First-principles data

DFT-PBE gives Mg3Zn2CdTe6 (space group P31m) a calculated band gap of 1.35 eV.
PBE+D3(BJ) predicts that a two-dimensional crystal of 2H-tin disulfide (3 layers) has a calculated band gap of 1.42 eV. Experimentally, SnS2 (P-3m1) has a band gap of 2.27 eV (monolayer).